Calculated properties

compound, symmetry, method, result
monoclinic Ag2F14ZnZr2, "C2/m, no. 12", HSE06, computed energy gap 0.96 eV
trigonal Al2AsGa2N3, "P3m1, no. 156", OFR2, density of electronic states g(E) within roughly 0.2 eV on either side of the Fermi level 0.114 states/eV per atom
rhombohedral LaPSZn, "R-3m, no. 166", PBEsol, incompressibility 67 GPa
trigonal CMo3N5Ti3, "P3m1, no. 156", r2SCAN, volumetric mass density 7.182 g/cm3; average nearest-neighbor distance 2.122 Å; unit cell dimension a 2.976 Å; lattice parameter c 15.48 Å; average nearest-neighbor distance at the 6-coordinate Mo site 2.185 Å